DFT results

Compound & Space group & System & Theory & Remark & Ratio to the clean film's ballistic conductance (along the same crystal direction) \\
\hline
NbAs (niobium arsenide) & I4$_1$md & free-standing (001) nanofilm (thickness 1.77 nm), 12 atomic planes, different top and bottom terminations (top: Nb), ordered array of 8.3 F adatoms per nm² on the upper surface, at 300 K, current flow in the better-conducting in-plane ⟨100⟩ direction & r²SCAN & not checked against measurements; for the clean film: magnetic here, unlike the bulk, perhaps spuriously & 1.50 \\
CoSi (cobalt monosilicide) & P2$_1$3 & free-standing (100) nanofilm (thickness 0.66 nm), 12 at. layers, each face Co/Si-term. and cut 0.87 Å above next Co/Si layer, ordered O(ads) on top face, 5.2 at./nm², T = 300 K, I ∥ higher-conductance in-plane <100> & r²SCAN & not checked against measurements; magnetic here, unlike the bulk, perhaps spuriously; for the clean film: functionals differ widely on its moments & 0.799 \\
Mo (molybdenum) & Im$\bar{3}$m & free-standing (100) nanofilm (thickness 1.1 nm), 7-atomic-layer slab, ordered Cl adsorption on the top side at a coverage of 10.1 × 10¹⁴ atoms/cm², conduction along [001] at 300 K & r²SCAN & not checked against measurements; its moments are unsure; the adsorbed atoms are so close that they probably repel and overlap; a lower magnetic state may have been missed; for the clean film: magnetic here, unlike the bulk, perhaps spuriously; for the clean film: functionals differ widely on its moments & 0.994 \\
NiSi & Pnma & free-standing 0.84 nm thick (001) film, 12 atomic layers, both faces Si-terminated and cut 0.59 Å above the next Ni layer, with 5.9 Cl atoms/nm² adsorbed in an ordered layer on the top face, 300 K, current along [100] & RPBE on rescaled r²SCAN geometries & not checked against measurements; for the clean film: a slightly lower magnetic state may exist & 0.780 \\
Ir & Fm-3m & free-standing 1.11 nm thick (111) film, 5 atomic layers, with 7.8 F atoms/nm² adsorbed in an ordered layer on the top face, 300 K, current along [1-21] & r²SCAN & not checked against measurements; for the clean film: its moments are unsure & 0.843 \\
NiAl (nickel monoaluminide) & Pm$\bar{3}$m & free-standing (100) nanofilm (thickness 0.72 nm), 5 atomic layers, Al-terminated on both sides, ordered H adlayer of 6.1 atoms/nm² on the top surface, T = 300 K, transport along [010] & PBEsol on rescaled r²SCAN geometries & not checked against measurements; for the clean film: a slightly lower magnetic state may exist & 0.633 \\
Al$_3$Sc (scandium trialuminide) & Pm$\bar{3}$m & free-standing (111) nanofilm (thickness 0.71 nm), 3-atomic-layer slab, ordered O adsorption on the top side at a coverage of 3.5 × 10¹⁴ atoms/cm², conduction along [1$\bar{2}$1] at 300 K & r²SCAN & not checked against measurements; for the clean film: very sensitive to the Fermi level & 1.04 \\
TiSi$_2$ (titanium disilicide) & Fddd & free-standing (001) nanofilm (thickness 1.07 nm), axes chosen so that a < b < c, 5-atomic-layer slab, ordered fluorine overlayer on the upper surface, coverage 5.1 atoms nm⁻², 300 K, current in the [1$\bar{1}$0] direction & r²SCAN & not checked against measurements; for the clean film: magnetic here, unlike the bulk, perhaps spuriously; for the clean film: functionals differ widely on its moments & 0.919 \\
MoP (molybdenum phosphide) & P$\bar{6}$m2 & free-standing (0001) nanofilm (thickness 0.8 nm), 5 atomic layers, Mo-terminated on both sides, ordered O adlayer of 5.5 atoms/nm² on the top surface, T = 300 K, transport along [11$\bar{2}$0] & PBEsol on rescaled r²SCAN geometries & not checked against measurements; for the clean film: functionals differ widely on its moments & 0.590 \\